With r²SCAN, we obtain for RhPt8 (I4/mmm) (-1.5% uniaxial strain along [001]) a unit-cell parameter a of 8.385 angstrom, a lattice parameter c of 3.861 angstrom, a D<sub>calc</sub> of 20.36 g/cm³, an avg. NN distance r<sub>NN</sub> of 2.752 angstrom, a minimum first-shell coordination distance d<sub>min</sub> of Pt of 2.749 angstrom and a largest Pt–ligand distance in the first coordination shell of 2.824 angstrom.
Calculations on C<sub>4</sub>H<sub>8</sub>N<sub>2</sub>S<sub>2</sub> (C2/c) (at a pressure of 2 GPa) with HSE06+D3 yield a unit-cell parameter a of 11.78 angstrom, a unit-cell edge length b of 4.613 angstrom, a lattice parameter c of 10.25 angstrom, a D<sub>calc</sub> of 1.798 g/cm³, an avg. NN distance r<sub>NN</sub> of 1.218 angstrom and a minimum first-shell coordination distance d<sub>min</sub> of S of 1.795 angstrom.
Calculations on Cr<sub>3</sub>Ge (Fm-3m) with vdW-DF-cx yield an average DOS within approximately ±0.2 eV of the Fermi level of 0.891 states/eV per atom, a mean Fermi speed of 2.332 10⁵ m/s, a spin polarization near the Fermi level of -26.03 % and a maximum site-projected spin moment of 1.261 Bohr magnetons.
With GW (G0W0@PBEsol), we obtain for TiSc<sub>2</sub>SrO<sub>6</sub> (P4/mmm) (in the SrSc<sub>2</sub>HfO<sub>6</sub> lattice) a theoretical band-gap energy of 0.86 eV.
Calculations on cubic perovskite NbBaO<sub>3</sub> with SevenNet-l3i5 (machine-learned potential) yield a heat of formation of -2.76 eV per atom.
Calculations on CaPS<sub>3</sub> (R-3) with PBEsol+D3(BJ) (remark: doubtful: it includes the strain energy of another functional's geometry) yield a heat of formation of -1.15 eV per atom.
Calculations on SrTlO6I (P312) with optB88-vdW yield a volume of 16.2 Å³ per atom.
With LDA, we obtain for ReCaF<sub>6</sub> (R-3) (-2.4% uniaxial deformation along [0001]) a magnetic moment of 0.38 Bohr magnetons per atom.
With PBEsol, we obtain for TlCrF<sub>6</sub> (R-3) (in the MoTlF<sub>6</sub> lattice) a magnetic moment of 0.12 Bohr magnetons per atom.
Calculations on SnCd<sub>4</sub>STe<sub>4</sub> (R-3m) with WC yield an average DOS within approximately ±0.2 eV of the Fermi level of 0.159 states/eV per atom.
With WC, we obtain for VNbO4 (P-4m2) (remark: doubtful: it includes the strain energy of another functional's geometry) a heat of formation of -2.54 eV per atom.
Calculations on Ga<sub>2</sub>Ti<sub>6</sub>S (Fm-3m) with HISS+SOC yield a volume of 16.4 Å³ per atom.
Calculations on Ba2ZrPbO6 (P4/mmm) with PBEsol (remark: doubtful) yield a direction-averaged optical dielectric constant of 5.646 and an orientationally averaged refractive index in the long-wavelength limit of 2.376.
Calculations on Mo<sub>2</sub>TiSiN<sub>2</sub> (P4mm) with LAK (remark: doubtful: it includes the strain energy of another functional's geometry) yield a heat of formation of -0.20 eV per atom.
Calculations on Cu2BiScSe4 (Pmm2) with PBEsol yield an energy difference ΔE with respect to the I-42m ordered configuration of 1.961 meV per atom.
With PET-OMat-S (machine-learned potential), we obtain for Pt<sub>3</sub>Ni (Pm-3m) (in the NiCd<sub>3</sub> lattice) a bulk modulus B<sub>0</sub> of 54 GPa.